ZrSi2 (Cmcm), dilute Sn solute by r2SCAN meta-GGA => Sn solution enthalpy 0.65 eV, solution energy of Sn at the solubility limit 0.65 eV, volume change per Sn solute atom 9.0 Å³
HfTiC (C2/m), Sn in dilute solid solution by r2SCAN meta-GGA => Sn solution enthalpy 2.52 eV, solution energy of Sn at the solubility limit 3.83 eV, volume change per Sn solute atom -0.7 Å³
Fe2Si3 (P-3m1), Sn in dilute solid solution by r2SCAN meta-GGA => Sn solution enthalpy 1.58 eV, solution energy of Sn at the solubility limit 1.58 eV, volume change per Sn solute atom 13.1 Å³
Ta5B6 (Cmmm), dilute Sn solute by r2SCAN meta-GGA => Sn solution enthalpy 4.12 eV, solution energy of Sn at the solubility limit 4.12 eV, volume change per Sn solute atom 2.8 Å³
Zr4BN3 (Pm-3m), Sn in dilute solid solution by r2SCAN meta-GGA => Sn solution enthalpy 5.13 eV, solution energy of Sn at the solubility limit 6.30 eV, volume change per Sn solute atom 2.1 Å³
Nb5Si3 (I4/mcm), dilute Sn solute by r2SCAN meta-GGA => Sn solution enthalpy -0.65 eV, solution energy of Sn at the solubility limit 0.02 eV, volume change per Sn solute atom 8.7 Å³
Ru2B3 (P6_3/mmc), Sn in dilute solid solution by r2SCAN meta-GGA => Sn solution enthalpy 5.16 eV, solution energy of Sn at the solubility limit 5.25 eV, volume change per Sn solute atom 18.4 Å³, Sn–vacancy binding energy 0.36 eV
Ir3B2 (Fdd2), Sn in dilute solid solution by r2SCAN meta-GGA => Sn solution enthalpy 0.41 eV, solution energy of Sn at the solubility limit 1.01 eV, volume change per Sn solute atom 5.0 Å³
FeAlSi2 (Cmcm), Sn in dilute solid solution by r2SCAN meta-GGA => Sn solution enthalpy 1.61 eV, solution energy of Sn at the solubility limit 1.61 eV, volume change per Sn solute atom 7.7 Å³
Hf4ZrN5 (I4/m), Sn in dilute solid solution by r2SCAN meta-GGA => Sn solution enthalpy 4.43 eV, solution energy of Sn at the solubility limit 4.43 eV, volume change per Sn solute atom 3.1 Å³
Nb2V2C3 (C2/m), dilute Sn solute by r2SCAN meta-GGA => Sn solution enthalpy 4.41 eV, solution energy of Sn at the solubility limit 4.50 eV, volume change per Sn solute atom 2.8 Å³
Zr4CN3 (R-3m), dilute Sn solute by r2SCAN meta-GGA => Sn solution enthalpy 3.77 eV, solution energy of Sn at the solubility limit 3.77 eV, volume change per Sn solute atom 0.9 Å³